First-principles data

## zinc(II) selenide (ZnSe) (Fm-3m)
r2SCAN results
crystal density: 6.38 g/cm³
formation energy with respect to competing phases: 319 meV atom⁻¹
atomization energy per atom: 2.53 eV per atom
Fermi-level density of states: 0.23 per eV per atom
measured: ZnSe (F-43m): cohesive energy = 2.58 eV per atom (printed per chemical bond, four bonds per atom pair); ZnSe (zincblende, F-43m): density = 5.262 g/cm³

## platinum(IV) selenide (PtSe2) (P63mc)
r2SCAN+rVV10 results
crystal density: 8.90 g/cm³
formation energy with respect to competing phases: -105 meV atom⁻¹
atomization energy per atom: 4.28 eV per atom
measured: PtSe2 (P-3m1): density = 9.53 g/cm³

## potassium silver titanium oxide (K3AgTi2O6) (Amm2)
r2SCAN results
crystal density: 3.78 g/cm³
atomization energy per atom: 4.98 eV per atom

## niobium iridium zinc boride (NbIr4ZnB4) (P1)
r2SCAN results
crystal density: 14.04 g/cm³
atomization energy per atom: 6.42 eV per atom
Fermi-level density of states: 0.265 per eV per atom

## In2Te3Se2 (Cmc21)
r2SCAN+rVV10 results
crystal density: 5.63 g/cm³
formation energy with respect to competing phases: 13 meV atom⁻¹
atomization energy per atom: 3.01 eV per atom

## potassium lead bismuth fluoride (KPbBiF8) (I-4)
r2SCAN results
crystal density: 5.73 g/cm³
atomization energy per atom: 3.59 eV per atom

## sodium indium sulfide (Na7InS3) (I4/mmm)
PBEsol results
crystal density: 2.39 g/cm³
Fermi-level density of states: 0.09 per eV per atom

## lithium beryllium phosphide (LiBeP) (P4/nmm)
r2SCAN+rVV10 results
crystal density: 2.01 g/cm³
formation energy with respect to competing phases: -127 meV atom⁻¹
atomization energy per atom: 3.68 eV per atom
measured: density = 1.98 g/cm³ (anti-PbFCl type)

## ordered Ba0.75Sr0.25 (Pm-3m)
r2SCAN results
crystal density: 3.19 g/cm³

## LiCuBr2 (I-42d)
r2SCAN results
crystal density: 4.03 g/cm³
formation energy with respect to competing phases: 30 meV atom⁻¹
atomization energy per atom: 3.06 eV per atom

## Rb2KTlCl4 (R-3m)
r2SCAN+rVV10 results
crystal density: 4.12 g/cm³
formation energy with respect to competing phases: 13 meV atom⁻¹
atomization energy per atom: 3.28 eV per atom

## titanium ruthenium antimonide (Ti5Ru6Sb3) (R3m)
r2SCAN results
crystal density: 8.63 g/cm³
formation energy with respect to competing phases: 17 meV atom⁻¹
atomization energy per atom: 5.60 eV per atom
Fermi-level density of states: 0.67 per eV per atom

## Br2GeHfZr (P3m1)
r2SCAN+rVV10 results
crystal density: 6.89 g/cm³
atomization energy per atom: 5.10 eV per atom
Fermi-level density of states: 0.376 per eV per atom

## KTl3Ca4F12 (Pm)
r2SCAN results
crystal density: 5.04 g/cm³
formation energy with respect to competing phases: 26 meV atom⁻¹
atomization energy per atom: 4.66 eV per atom

## titanium germanide (Ti3Ge2) (P4/mbm)
r2SCAN results
crystal density: 5.99 g/cm³
atomization energy per atom: 5.05 eV per atom
Fermi-level density of states: 0.774 per eV per atom

## SrZn5 intermetallic (Pnma)
r2SCAN results
crystal density: 6.13 g/cm³
formation energy with respect to competing phases: -26 meV atom⁻¹
atomization energy per atom: 1.79 eV per atom
Fermi-level density of states: 0.39 per eV per atom

## ordered Hf0.5Ti0.5C (R-3m)
r2SCAN results
crystal density: 9.17 g/cm³
formation energy with respect to competing phases: 47 meV atom⁻¹
atomization energy per atom: 7.55 eV per atom
Fermi-level density of states: 0.12 per eV per atom

## bismuth orthoniobate (BiNbO4) (P2/c)
r2SCAN results
crystal density: 7.66 g/cm³
formation energy with respect to competing phases: 17 meV atom⁻¹
atomization energy per atom: 5.63 eV per atom
measured: BiNbO4 (phase not stated): density = 7.297 g/cm³ (from XRD lattice parameters)

## ordered Cs0.5Li0.5CdBi (P-3m1)
r2SCAN results
crystal density: 6.55 g/cm³
formation energy with respect to competing phases: 0 meV atom⁻¹
atomization energy per atom: 1.89 eV per atom
Fermi-level density of states: 0.06 per eV per atom

## bismuth indium telluride (BiInTe3) (R3m)
r2SCAN+rVV10 results
crystal density: 6.41 g/cm³
formation energy with respect to competing phases: 29 meV atom⁻¹
atomization energy per atom: 2.85 eV per atom

## Li3NbS4 (P-43m)
r2SCAN+rVV10 results
crystal density: 1.87 g/cm³
formation energy with respect to competing phases: 97 meV atom⁻¹
atomization energy per atom: 4.25 eV per atom
measured: Li3NbS4 (rock salt): density = 2.92 g/cm³ (powder, mechanochemically prepared, may contain amorphous phase, gas pycnometry)

## NaGeP (R3m)
r2SCAN results
crystal density: 3.20 g/cm³
formation energy with respect to competing phases: 24 meV atom⁻¹
atomization energy per atom: 3.12 eV per atom

## neodymium telluride (Nd3Te4) (I4/mmm)
r2SCAN results
crystal density: 6.19 g/cm³
Fermi-level density of states: 0.305 per eV per atom
measured: Nd3Te4 (cubic, I-43d): density = 7.41 g/cm³ (theoretical density)

## B2O12W3 (P1)
r2SCAN results
crystal density: 5.11 g/cm³
formation energy with respect to competing phases: 40 meV atom⁻¹
atomization energy per atom: 6.48 eV per atom